Calculated properties

| crystal | symmetry | case | functional | remark | isotropic hyperfine coupling constant of ¹⁷⁷Hf [MHz] | ¹⁷⁷Hf dipolar HFC A_dip (A∥ = A_iso + 2A_dip) [MHz] |
|---|---|---|---|---|---|---|
| monoclinic HfO2 | P21/c, No. 14 | Zr_Hf–Sc_Hf complex, charge 0, spin 1/2, about C1 symmetry, nucleus: Hf with 7 O at 2.03 to 2.21 Å, 2.14 Å from the atom with the most spin | PBEsol on HSE06 geometries | the isotropic part lacks core polarization | -13.0 | -0.40 |
| ordered Hf0.5Zr0.5O2 | Pc, No. 7 | Ti_Hf–Sr_Hf complex, polar orthorhombic phase, Hf and Zr in alternate (001) planes, charge -1, spin 1/2, about C1 symmetry, nucleus: Hf with 7 O at 2.04 to 2.27 Å, 3.14 Å from the atom with the most spin | r2SCAN on HSE06 geometries | this charge is never the stable one; the isotropic part lacks core polarization | -6.05 | -0.27 |
| HfSiO4 | I41/amd, No. 141 | P_Si–P_Si complex, charge +1, spin 1/2, about C1 symmetry, nucleus: Hf with 8 O at 2.10 to 2.37 Å, 3.52 Å from the atom with the most spin | DFT-HSE06 | this charge is never the stable one; the isotropic part lacks core polarization | -6.70 | 0.41 |